1. HfZrSe4 (P2/c), sheet, 1 layer: r2SCAN+D3(BJ) mean distance to the nearest neighbour 2.670 Å, height between the outermost atoms 3.125 Å, lattice constant a 6.530 Å, lattice constant b 7.558 Å
2. CdI2-type MgI<sub>2</sub> (P-3m1): PBE+D3(BJ) theoretical band gap 3.48 eV
3. hexagonal Ti<sub>7</sub>Nb<sub>3</sub>Si<sub>6</sub> (P-62m): optB88-vdW (remark: doubtful: it includes the strain energy of another functional's geometry) formation energy -0.66 eV/atom
4. monoclinic Mo<sub>3</sub>S<sub>4</sub>SeTe (Cm): r2SCAN+D3(BJ) lattice constant a 13.06 Å, lattice constant b 3.252 Å, lattice constant c 9.973 Å, density 5.840 g/cm³, mean distance to the nearest neighbour 2.444 Å, β of the conventional cell 123.3 °